Computed values

Zr8CN (space group Fm-3m, no. 225)
functional: SevenNet-l3i5 (machine-learned potential)
G_VRH: 37.60 GPa
aggregate Young's modulus Y (VRH): 102.1 GPa
elastic stiffness coefficient c11: 190.8 GPa
elastic stiffness coefficient c12: 83.54 GPa
elastic stiffness coefficient c44: 29.54 GPa
ν_VRH: 0.357

CuSnBi (space group F-43m, no. 216)
functional: GAM
G_VRH: 13.80 GPa
aggregate Young's modulus Y (VRH): 37.64 GPa
elastic stiffness coefficient c11: 78.09 GPa
elastic stiffness coefficient c12: 30.02 GPa
elastic stiffness coefficient c44: 9.35 GPa
ν_VRH: 0.364

BaCa4Cd (space group P4/mmm)
functional: PET-OMAD-S (machine-learned potential)
G_VRH: 10.60 GPa
aggregate Young's modulus Y (VRH): 26.60 GPa
elastic stiffness coefficient c11: 35.51 GPa
elastic stiffness coefficient c12: 6.20 GPa
elastic stiffness coefficient c13: 14.21 GPa
elastic stiffness coefficient c33: 23.17 GPa

Mg4SnSiO8 (space group F-43m, no. 216)
functional: rigid-ion Morse (force field)
G_VRH: 57.58 GPa
aggregate Young's modulus Y (VRH): 153.1 GPa
elastic stiffness coefficient c11: 202.8 GPa
elastic stiffness coefficient c12: 122.7 GPa
elastic stiffness coefficient c44: 73.46 GPa
ν_VRH: 0.329

Mg2Ge4Te2SSe3 (space group Cm, no. 8)
functional: PET-OMAD-S (machine-learned potential)
G_VRH: 17.82 GPa
aggregate Young's modulus Y (VRH): 46.11 GPa
highest Gamma-point phonon wavenumber of the calculated cell: 259.3 cm-1
ν_VRH: 0.294
isotropic aggregate V_P: 3.402 km/s
shear sound speed (polycrystalline): 1.838 km/s

Mn2BiS (space group R-3m, no. 166)
functional: SevenNet-l3i5 (machine-learned potential)
G_VRH: 19.36 GPa
aggregate Young's modulus Y (VRH): 53.70 GPa
elastic stiffness coefficient c11: 106.9 GPa
elastic stiffness coefficient c12: 73.83 GPa
elastic stiffness coefficient c13: 66.72 GPa
elastic stiffness coefficient c33: 89.67 GPa

ordered Sn0.125Si0.875 (space group R3, no. 146)
functional: r2SCAN meta-GGA
G_VRH: 63.16 GPa
aggregate Young's modulus Y (VRH): 150.4 GPa
elastic stiffness coefficient c11: 166.0 GPa
elastic stiffness coefficient c12: 36.14 GPa
elastic stiffness coefficient c13: 45.32 GPa
elastic stiffness coefficient c33: 144.7 GPa

BaSeBr (space group Immm)
functional: DFT (PBEsol)
G_VRH: 5.90 GPa
aggregate Young's modulus Y (VRH): 16.37 GPa
ν_VRH: 0.389
isotropic aggregate V_P: 2.633 km/s
shear sound speed (polycrystalline): 1.124 km/s

Ga7P2As2Sb3 (space group I-4m2)
functional: PET-MAD-S 1.6 (machine-learned potential)
G_VRH: 38.13 GPa
aggregate Young's modulus Y (VRH): 94.45 GPa
elastic stiffness coefficient c11: 117.9 GPa
elastic stiffness coefficient c12: 20.13 GPa
elastic stiffness coefficient c13: 42.42 GPa
elastic stiffness coefficient c33: 96.28 GPa

GaAlS2Se (space group Cm, no. 8)
functional: PET-OMAD-S (machine-learned potential)
G_VRH: 18.25 GPa
aggregate Young's modulus Y (VRH): 45.69 GPa
ν_VRH: 0.252
isotropic aggregate V_P: 3.936 km/s
shear sound speed (polycrystalline): 2.267 km/s
Debye temperature from elastic constants: 265.7 K

Ca2MgTe2S (space group Immm, no. 71)
functional: SevenNet-0 (machine-learned potential)
G_VRH: 22.04 GPa
aggregate Young's modulus Y (VRH): 56.50 GPa
ν_VRH: 0.281
isotropic aggregate V_P: 4.342 km/s
shear sound speed (polycrystalline): 2.394 km/s
Debye temperature from elastic constants: 261.0 K

LaPtZn2 (space group R3m, no. 160)
functional: MACE-MPA-0 (machine-learned potential)
G_VRH: 22.24 GPa
aggregate Young's modulus Y (VRH): 60.12 GPa
elastic stiffness coefficient c11: 109.0 GPa
elastic stiffness coefficient c12: 64.28 GPa
elastic stiffness coefficient c13: 48.80 GPa
elastic stiffness coefficient c33: 79.60 GPa

NaLiHgF6 (space group P312, no. 149)
functional: PET-MAD-S 1.6 (machine-learned potential)
G_VRH: 13.61 GPa
aggregate Young's modulus Y (VRH): 35.90 GPa
elastic stiffness coefficient c11: 58.31 GPa
elastic stiffness coefficient c12: 34.42 GPa
elastic stiffness coefficient c13: 22.29 GPa
elastic stiffness coefficient c33: 37.18 GPa

Y4AsS3 (space group I4/mmm)
functional: PET-MAD-S 1.6 (machine-learned potential)
G_VRH: 43.09 GPa
aggregate Young's modulus Y (VRH): 111.0 GPa
elastic stiffness coefficient c11: 213.7 GPa
elastic stiffness coefficient c12: 25.08 GPa
elastic stiffness coefficient c13: 24.92 GPa
elastic stiffness coefficient c33: 210.3 GPa

Mg2Cd2HgTe5 (space group R3m, no. 160)
functional: PET-OMAD-S (machine-learned potential)
G_VRH: 10.64 GPa
aggregate Young's modulus Y (VRH): 29.19 GPa
elastic stiffness coefficient c11: 56.52 GPa
elastic stiffness coefficient c12: 30.90 GPa
elastic stiffness coefficient c13: 27.37 GPa
elastic stiffness coefficient c33: 58.16 GPa

TaNbCo2SiGe (space group I-4, no. 82)
functional: DFT (PBEsol)
G_VRH: 113.0 GPa
aggregate Young's modulus Y (VRH): 287.0 GPa
highest Gamma-point phonon wavenumber of the calculated cell: 363.6 cm-1
excess enthalpy over a mechanical mixture of P-4m2 TaNbCo2Si2 and P-4m2 TaNbCo2Ge2: -1.159 meV atom⁻¹
ν_VRH: 0.270
isotropic aggregate V_P: 6.220 km/s